At the r²SCAN level, orthorhombic CoRhAs2 (Pmc2_1) shows a density ρ of 9.006 g/cm^3, a mean nearest-neighbour distance of 2.359 Å, an a-axis lattice constant of 3.511 Å, a lattice parameter b of 5.958 Å, a c of 5.493 Å and a shortest distance between rhodium and a neighbouring atom of 2.385 Å.